Simulation summary

When AlGa3P4 (space group R3m) (-2.4% strain along [0001], no Poisson relaxation) is calculated with HSEsol, the computed band gap Eg is 1.9 eV.
When PdRbKH2 (space group Cmcm) is calculated with EV93, the computed band gap Eg is 1.3 eV.
When AlIr (space group P4/mmm) is calculated with HSE06, the computed band gap Eg is 0.0 eV.
We ran r2SCANh on InSnRbBr4Cl2 (space group C2) (biaxially strained by -2.4% in the (001) plane) and found that its computed band gap Eg is 3.0 eV.
When TaNb5S6 (space group P-31m) is calculated with HISS, the computed band gap Eg is 0.0 eV.
When Al4V2Y (space group I4/mmm) is calculated with HSE12s, the computed band gap Eg is 0.0 eV.
We ran WC on NaC (space group Immm) and found that its computed band gap Eg is 3.4 eV.
In experiments on ZnTe (F-43m), the band gap is 2.25 eV (zinc blende). We ran r2SCAN+SOC on zinc-blende ZnTe and found that its computed band gap Eg is 1.5 eV.
When GaY2Si (space group Pm) is calculated with HSE06, the computed band gap Eg is 0.0 eV.
We ran evGW@r2SCAN on SnSi5 (space group I-4m2) (+3% uniaxial strain along [001]) and found that its computed band gap Eg is 0.8 eV.
In experiments on MgSiN2 (Pna21) at ambient pressure, the band gap is 5.6 eV (X-ray emission and absorption). We ran evGW0@PBEsol on chalcopyrite MgSiN2 (pressurized to 10 GPa) and found that its computed band gap Eg is 5.1 eV.
When Al5NPAs3 (space group Cm) is calculated with evGW0@r2SCAN, the computed band gap Eg is 1.5 eV.
Measurements on AuSe (C2/m) find a band gap of 0.6 eV (α, bulk). We ran r2SCAN+D3(BJ)-ATM+SOC on β-AuSe (space group C2/m) (remark: doubtful: so small a gap may close between the k-points) and found that its computed band gap Eg is 0.0 eV.
In experiments on unstrained SnHgK2Se4 (tetragonal), the band gap is 2.01 eV. When SnHgK2Se4 (space group I-42m) (biaxially strained by +3% in the (001) plane) is calculated with r2SCAN, the computed band gap Eg is 2.0 eV.
We ran HSE06 on YScSe3 (space group P2_1/m) (constrained to the ScBiSe3 lattice) and found that its computed band gap Eg is 2.0 eV.
When MoAl2Ba3O9 (space group P-3m1) (pressurized to 2 GPa) is calculated with HSE06, the computed band gap Eg is 3.2 eV.